Simulation summary

At the N12-SX level, ZnMnSr₂O₂SeS in P3m1, No. 156 (2/2 superlattice) shows a maximum spin magnetic moment on a single atom of 4.317 μB and a median of the optical transition energies of 7.676 eV. At the LDA level, ordered Ta₀.₅Nb₀.₅S₂ in P3̄m1, No. 164 (2/2 superlattice) shows a mean atomic volume of 17.8 Å³/atom. According to PET-OMat-S (machine-learned potential), SnPt₅ in Cmmm, No. 65 has a mean atomic volume of 16.3 Å³/atom. At the HSE06+D3(BJ) level, ordered Zr₀.₅Ti₀.₅S₂ in C2/m, No. 12 shows a heat of formation of -1.70 eV atom⁻¹. According to HSE06, tetragonal Cr₂B has a D(E) averaged from about 0.4 eV below to about 0.4 eV above EF of 0.436 states/eV per atom. At the r2SCAN level, Cu₂Ir₂RuAgNb₂ in Pmmm, No. 47 (1/1 superlattice) shows a density of 12.85 g/cc, a mean nearest-neighbour distance of 2.669 Å, a cell length a of 3.675 Å, a unit cell dimension b of 4.101 Å, a unit-cell parameter c of 7.772 Å and an average distance between Ru and its 12 nearest neighbours of 2.749 Å. According to PBEsol, Ir2Co2SiGe in P4/nmm (2 + 2 superlattice) has a mean atomic volume of 12.6 Å³/atom. At the PBEsol level, Cd₂ScLaCs₂S₆ in Amm2, No. 38 (2/2 superlattice) shows a mean atomic volume of 27.9 Å³/atom. At the HSE06+D3(BJ) level, a 2D sheet of Ni₂AsSe₂ shows a D(E) averaged from about 0.2 eV below to about 0.2 eV above EF of 0.273 states/eV per atom. At the PET-OMat-S (machine-learned potential) level, Cr3Sn in P63/mmc shows a mean atomic volume of 14.2 Å³/atom. According to r2SCAN+D4, Bi₂InSr in P4/mmm, No. 123 has a heat of formation of -0.49 eV atom⁻¹. According to SG4, CuAgAs2S2 in Pmc21 (1 + 1 superlattice) has a heat of formation of -0.06 eV atom⁻¹.